{"formula": "brannerite PuTi2O6", "xc": "r2SCAN+U", "VBM offset between the two spin channels [eV]": 1.12, "width of the fully spin-polarized energy window above the CBM [eV]": 0.88}
{"formula": "TlNpGeSe3", "sg": "P21/m", "xc": "r2SCAN+rVV10", "VBM offset between the two spin channels [eV]": 0.93, "width of the fully spin-polarized energy window above the CBM [eV]": 0.05}
{"formula": "C10H6Br2Cl2CuF2N2", "sg": "P21/c", "xc": "r2SCAN+rVV10", "VBM offset between the two spin channels [eV]": 0.66, "width of the fully spin-polarized energy window above the CBM [eV]": 1.12}
{"formula": "LiAgNpCl6", "sg": "P-31c", "xc": "r2SCAN+U", "VBM offset between the two spin channels [eV]": 0.00, "width of the fully spin-polarized energy window above the CBM [eV]": 0.71}